DFT results

* perovskite SrTiO3 with 1 Zn for Ti and 2 La for Sr in 8 formula units, lowest arrangement found, stress-free, space group P1, pseudocubic axes a ≤ b ≤ c: r2SCAN+rVV10 (remark: this method missed its lab check; the cell is polar, so this may be a frozen ferroelectric's response; omits the quantum motion that keeps real SrTiO3 non-polar) a-axis soft-mode frequency 123 cm-1, soft-mode frequency (E ∥ b) 91 cm-1, wavenumber of the soft transverse optical phonon polarised along c 33 cm-1, fractional soft-mode contribution to ε_ion along a 0.20, proportion of the ionic dielectric response along b arising from the soft phonon 0.58, soft-mode fraction of the ionic dielectric tensor component ε_ion,cc 0.19
* RP-type layered perovskite Ca₃Zr₂O₇, Cmc21 symmetry, no applied stress, a ≤ b in the frame of the ideal RP cell: GGA-PBEsol (remark: the same calculation in r2SCAN+rVV10 missed its lab check) a-axis soft-mode frequency 188 cm-1, soft-mode frequency (E ∥ b) 188 cm-1, wavenumber of the soft transverse optical phonon polarised along c 92 cm-1, fractional soft-mode contribution to ε_ion along a 0.14, proportion of the ionic dielectric response along b arising from the soft phonon 0.14, soft-mode fraction of the ionic dielectric tensor component ε_ion,cc 0.17
* perovskite-phase BaZrO₃ with Ca occupying 4 of the Ba sites in 8 formula units, one quasi-random supercell, stress: none, space group: Pm, pseudocubic axes: a ≤ b ≤ c: r2SCAN+rVV10 (remark: this method missed its lab check; the perovskite cell's tilts and polarity may come from its cation order; the cell is polar, so this may be a frozen ferroelectric's response) a-axis soft-mode frequency 71 cm-1, soft-mode frequency (E ∥ b) 66 cm-1, wavenumber of the soft transverse optical phonon polarised along c 160 cm-1, fractional soft-mode contribution to ε_ion along a 0.16, proportion of the ionic dielectric response along b arising from the soft phonon 0.33, soft-mode fraction of the ionic dielectric tensor component ε_ion,cc 0.13
* RP-type layered perovskite Sr₂HfO₄, (001)-oriented film, -2% in-plane biaxial strain, Pbca phase, ideal RP cell axes, a ≤ b: DFT-LDA (remark: the same calculation in r2SCAN+rVV10 missed its lab check; r2SCAN+rVV10 missed a lab check of how strain shifts anatase's soft mode) a-axis soft-mode frequency 85 cm-1, soft-mode frequency (E ∥ b) 85 cm-1, wavenumber of the soft transverse optical phonon polarised along c 175 cm-1, fractional soft-mode contribution to ε_ion along a 0.13, proportion of the ionic dielectric response along b arising from the soft phonon 0.13, soft-mode fraction of the ionic dielectric tensor component ε_ion,cc 0.14
* (Mg, Ta) co-doped rutile TiO₂ with 1 Mg and 2 Ta on Ti sites in 16 formula units, space group Cm, lowest-energy configuration sampled, fully relaxed at zero pressure, a ≤ b in the parent rutile frame: r2SCAN+rVV10 (remark: this method missed its lab check; the rutile cell can't hold a distortion that may lower it; functionals disagree on how polar it is; the cell is polar, so this may be a frozen ferroelectric's response; undoped rutile TiO2 comes out much too soft) a-axis soft-mode frequency 112 cm-1, soft-mode frequency (E ∥ b) 112 cm-1, wavenumber of the soft transverse optical phonon polarised along c 46 cm-1, fractional soft-mode contribution to ε_ion along a 0.12, proportion of the ionic dielectric response along b arising from the soft phonon 0.12, soft-mode fraction of the ionic dielectric tensor component ε_ion,cc 0.66
* perovskite-phase SrTiO₃ with Ba occupying 1 of the Sr sites in 4 formula units, (001) film at +1% biaxial strain, space group Pmm2, pseudocubic axes a ≤ b: r2SCAN+rVV10 (remark: this method missed its lab check; for one orientation of the dopants; the cell is polar, so this may be a frozen ferroelectric's response; r2SCAN+rVV10 missed a lab check of how strain shifts anatase's soft mode; omits the quantum motion that keeps real SrTiO3 non-polar) a-axis soft-mode frequency 119 cm-1, soft-mode frequency (E ∥ b) 119 cm-1, wavenumber of the soft transverse optical phonon polarised along c 99 cm-1, fractional soft-mode contribution to ε_ion along a 0.19, proportion of the ionic dielectric response along b arising from the soft phonon 0.19, soft-mode fraction of the ionic dielectric tensor component ε_ion,cc 0.56
* perovskite-phase CaTiO₃ with Zr occupying 1 of the Ti sites in 8 formula units, stress-free, space group P1, pseudocubic axes a ≤ b ≤ c: DFT-LDA (remark: the same calculation in r2SCAN+rVV10 missed its lab check; the cell is polar, so this may be a frozen ferroelectric's response) a-axis soft-mode frequency 73 cm-1, soft-mode frequency (E ∥ b) 66 cm-1, wavenumber of the soft transverse optical phonon polarised along c 91 cm-1, fractional soft-mode contribution to ε_ion along a 0.15, proportion of the ionic dielectric response along b arising from the soft phonon 0.47, soft-mode fraction of the ionic dielectric tensor component ε_ion,cc 0.42
* TiO₂/HfO₂ superlattice (rutile phase, (100) stacking), alternating 2 and 2 cation planes, zero stress, space group Pc, ideal rutile axes: r2SCAN+rVV10 (remark: this method missed its lab check; the cell is polar, so this may be a frozen ferroelectric's response; undoped rutile TiO2 comes out much too soft) a-axis soft-mode frequency 192 cm-1, soft-mode frequency (E ∥ b) 189 cm-1, wavenumber of the soft transverse optical phonon polarised along c 166 cm-1, fractional soft-mode contribution to ε_ion along a 0.44, proportion of the ionic dielectric response along b arising from the soft phonon 0.27, soft-mode fraction of the ionic dielectric tensor component ε_ion,cc 0.11
* CaZrO₃ crystallized in a perovskite lattice, (111) film, +2% epitaxial strain, P21/c structure, pseudocubic cell with a ≤ b ≤ c: DFT-LDA (remark: the same calculation in r2SCAN+rVV10 missed its lab check; r2SCAN+rVV10 missed a lab check of how strain shifts anatase's soft mode) a-axis soft-mode frequency 172 cm-1, soft-mode frequency (E ∥ b) 172 cm-1, wavenumber of the soft transverse optical phonon polarised along c 84 cm-1, fractional soft-mode contribution to ε_ion along a 0.16, proportion of the ionic dielectric response along b arising from the soft phonon 0.16, soft-mode fraction of the ionic dielectric tensor component ε_ion,cc 0.68
* rutile TiO2, (001) film at -3% biaxial strain, space group P42/mnm, the ideal rutile cell's axes a ≤ b: r2SCAN+rVV10 (remark: this method missed its lab check; r2SCAN+rVV10 missed a lab check of how strain shifts anatase's soft mode; undoped rutile TiO2 comes out much too soft) a-axis soft-mode frequency 147 cm-1, soft-mode frequency (E ∥ b) 147 cm-1, wavenumber of the soft transverse optical phonon polarised along c 144 cm-1, fractional soft-mode contribution to ε_ion along a 0.95, proportion of the ionic dielectric response along b arising from the soft phonon 0.95, soft-mode fraction of the ionic dielectric tensor component ε_ion,cc 1
* anatase-phase TiO₂ in which 1 Ga and 1 P replace Ti atoms in a cell of 8 formula units, minimum-energy configuration among those examined, symmetry P1, at zero applied stress, ideal anatase axes ordered a ≤ b: GGA-PBEsol (remark: the same calculation in r2SCAN+rVV10 missed its lab check; the cell is polar, so this may be a frozen ferroelectric's response) a-axis soft-mode frequency 284 cm-1, soft-mode frequency (E ∥ b) 117 cm-1, wavenumber of the soft transverse optical phonon polarised along c 284 cm-1, fractional soft-mode contribution to ε_ion along a 0.15, proportion of the ionic dielectric response along b arising from the soft phonon 0.13, soft-mode fraction of the ionic dielectric tensor component ε_ion,cc 0.10
* perovskite SrTiO3 with 3 Ba for Sr in 4 formula units, lowest arrangement found, (111) film at +2% biaxial strain, space group Pm, pseudocubic axes a ≤ b ≤ c: r2SCAN+rVV10 (remark: this method missed its lab check; for one orientation of the dopants; the cell is polar, so this may be a frozen ferroelectric's response; r2SCAN+rVV10 missed a lab check of how strain shifts anatase's soft mode; omits the quantum motion that keeps real SrTiO3 non-polar) a-axis soft-mode frequency 158 cm-1, soft-mode frequency (E ∥ b) 151 cm-1, wavenumber of the soft transverse optical phonon polarised along c 151 cm-1, fractional soft-mode contribution to ε_ion along a 0.13, proportion of the ionic dielectric response along b arising from the soft phonon 0.15, soft-mode fraction of the ionic dielectric tensor component ε_ion,cc 0.15